First-principles data

RuCpEt(CO)2 adsorbed on Ru(0001), with a quarter layer of O in hcp hollows (2×2), coverage 0.99 per nm², intact
functional: vdW-DF2
remark: at best metastable, as a reacted form is lower in r2SCAN+rVV10
length of the shortest adsorbate-to-surface C-Ru bond: 2.14 Å